Computed values

HSE06 gives rhombohedral AlCdY4Zn2 (R-3m, No. 166) an electronic density of states near the Fermi level (within about 0.2 eV) of 0.577 states/eV per atom.
PBEsol predicts that HfAu2Al (Fm-3m) has an electronic density of states near the Fermi level (within about 0.2 eV) of 0.299 states/eV per atom, a Fermi velocity averaged over the Fermi surface of 8.105 10⁵ m/s, a polarization-averaged intraband plasma energy of 5.743 eV and an orientationally averaged ρλ figure of merit of 13.45 10⁻¹⁶ Ω m².
HSE06 predicts that tetragonal AlHfInNb (P4mm, No. 99) has an electronic density of states near the Fermi level (within about 0.2 eV) of 0.347 states/eV per atom, a Fermi velocity averaged over the Fermi surface of 5.076 10⁵ m/s, an arithmetic mean of the Voigt and Reuss shear moduli of 68.83 GPa, a Hill-averaged Young's modulus of 174.8 GPa, a C11 of 254.3 GPa and a C12 of 57.43 GPa.
LDA predicts that cubic AlFeO2Sr6 (Fm-3m, No. 225) (-0.5% uniaxial strain along [111]) has an electronic density of states near the Fermi level (within about 0.2 eV) of 1.242 states/eV per atom, a spin polarization around the Fermi energy of -53.75 % and a largest local magnetic moment (spin contribution) of 2.781 μB.
LAK gives CSnV2 MAX phase an electronic density of states near the Fermi level (within about 0.2 eV) of 0.653 states/eV per atom.
HSE06 predicts that orthorhombic Si4TaTiW2 (Pmm2, No. 25) (remark: doubtful) has an electronic density of states near the Fermi level (within about 0.2 eV) of 0.379 states/eV per atom.
r²SCAN gives tetragonal NbNi (P4/mmm, No. 123) an electronic density of states near the Fermi level (within about 0.2 eV) of 0.883 states/eV per atom and a Fermi velocity averaged over the Fermi surface of 4.545 10⁵ m/s.
PBEsol gives tetragonal Nb2TaW3 (P4/mmm, No. 123) an electronic density of states near the Fermi level (within about 0.2 eV) of 0.665 states/eV per atom, a polarization-averaged intraband plasma energy of 8.048 eV, an in-plane Drude plasma frequency of 8.241 eV, a c-axis unscreened plasma energy of 7.648 eV, an orientationally averaged ρλ figure of merit of 6.846 10⁻¹⁶ Ω m² and a bulk resistivity × MFP, basal plane of 6.592 10⁻¹⁶ Ω m².